Computed values

monoclinic InGaO₃ (Cm) / DFT-PBEsol / formation energy per atom: -1.72 eV/atom
Al2SiO5 (C2/c) / DFT-r2SCAN / formation energy per atom: -3.18 eV/atom [observed: Al2SiO5 (sillimanite, Pnma): formation enthalpy -618.4 kcal/mol (298 K)]
orthorhombic Zr₂Ni₂ZnGe (Amm2), under uniaxial strain of +2% in the [010] direction, other dimensions fixed / DFT-PBEsol / net spin moment: 0.00 μB/atom
hexagonal Ta₃VC₂ (P6₃/mmc) / AM05 (remark: doubtful) / formation energy per atom: -0.37 eV/atom
KNbO3 (Amm2), -2% uniaxial strain along [100] / SCAN / calculated minimum direct band gap: 3.827 eV
monoclinic Ni₃Cu₃Sn₂ (Pm) / SCAN / density of states within about 0.2 eV of the Fermi energy: 0.466 states/eV per atom
tetragonal ZrWO₅ (I4mm) / DFT-PBEsol / lattice constant a: 5.298 angstrom / length of lattice vector c: 9.716 angstrom / volumetric mass density: 4.323 g/cm³ / average nearest-neighbor distance: 1.871 angstrom / shortest O–X distance (X in the first shell): 1.814 angstrom / largest O–ligand distance in the first coordination shell: 2.021 angstrom
cubic spinel ZnIn₂O₄, ε_[001] = +2.4%, uniaxial / DFT-PBE / average volume per atom: 13.4 Å3/atom
rhombohedral ordered Sn₀.₁Si₀.₄Ge₀.₅ (R3m) / GFN1-xTB (tight binding) / single-crystal elastic constant C44: 29.01 GPa / Hill-averaged Poisson ratio: 0.300 / Vickers hardness (empirical model): 5.003 GPa / longitudinal wave speed c_L in a polycrystal: 5.308 km/s / shear sound speed (polycrystalline): 2.839 km/s / θ_D from elastic constants: 327.3 K
monoclinic ordered WSe₀.₇₅Te₁.₂₅ (Pm), biaxial ε_∥ = +0.5%, (001) plane / r2SCAN+D3(BJ) / density of states within about 0.4 eV of the Fermi energy: 0.219 states/eV per atom / strain energy: 0.739 meV atom⁻¹ / average in-plane stress (tensile positive): 0.973 GPa
ilmenite-type MnNiO₃, ε_[11̄00] = +1.5%, uniaxial / DFT-PBE (remark: not the ground state) / average volume per atom: 9.8 Å3/atom
tetragonal NaBiSSe (I4₁md), biaxial ε_∥ = -1%, (110) plane / DFT-PBE (remark: doubtful: the k-points may have missed a band edge, or a crossing of bands) / calculated band-gap energy: 0.68 eV